Computed values

otherwise clean GaSb(110), reaction AsH2C(CH3)3(g) + Cl* → AsHC(CH3)3* + HCl(g) (exchange with a surface group; the molecule's H atom bonds to the surface group's Cl atom, and the rest of the molecule stays on the surface) at a surface Ga atom, a neighbouring Sb bears H, 1.58 nm² cell by r²SCAN+rVV10 => Bader net atomic charge on the reacting Cl atom, transition state -0.36 e, Bader net atomic charge on the reacting As atom, transition state 0.22 e, Bader net atomic charge on the reacting H atom, transition state 0.33 e